Computed values

With MACE-MPA-0 (machine-learned potential), we obtain for Ta2Zr3C5 (C2/m) a G_VRH of 213.0 GPa, a VRH-averaged elastic modulus E of 522.5 GPa, a ν_VRH of 0.227, a polycrystalline longitudinal sound velocity of 7.989 km/s, a vt (polycrystal) of 4.749 km/s and a θD from the mean sound velocity of 679.4 K.
Calculations on a Sn_Sb center in Pd2MgSb (Fm-3m) (1 in 8) with r²SCAN yield a lattice parameter along the a axis of 6.484 angstrom, an average nearest-neighbor distance at the 8-coordinate dopant site of 2.787 angstrom and a change in average atomic volume of -0.239 %.